gas-phase dissociative electron attachment e⁻ + SiMe(SH) → SiMe⁻ + SH by B2GP-PLYP-D3(BJ)//ωB97X-D3(BJ) (remark: not checked against measurements) -> thermochemical onset at 0 K 3.00 eV
the gas-phase reaction ZnMe(iPr) → ZnMe + iPr by a collision-limit estimate on ωB97M(2)//PBE0-D3(BJ) (remark: not checked against measurements) -> log10 of an upper bound on the high-pressure rate constant in s⁻¹ at 200 °C -11.0, log10 of an upper bound on the high-pressure rate constant in s⁻¹ at 300 °C -5.8, log10 of an upper bound on the high-pressure rate constant in s⁻¹ at 400 °C -2.2
amorphous Ta2O5 with 4.7 OH per nm², H2O adsorbed on a full inhibitor layer of bis(dimethylamino)dimethylsilane (bound by SiMe2(NMe2)2 + H* → SiC4H12N* + C2H7N; 3.1 per nm²), 1.27 nm² cell by HSE06-D3(BJ)//r²SCAN+rVV10 (remark: r2SCAN+rVV10 missed its lab check on layers' densities and losses; one patch of a glass that a learned potential made; the slab has a lower form) -> E_ads of the molecule (negative = bound) -0.65 eV
polar orthorhombic (Pca21) ZrO2 with Ge on 6.25% of the cation sites, (111) film, -2% biaxial strain, Zr30Ge2O64 SQS cell, single domain, axis 1 = long axis, axis 3 ∥ P (fluorite reference) by DFT-LDA (remark: not checked against measurements) -> C11 382 GPa, C22 378 GPa, C33 366 GPa, C23 128 GPa, C13 131 GPa, C12 159 GPa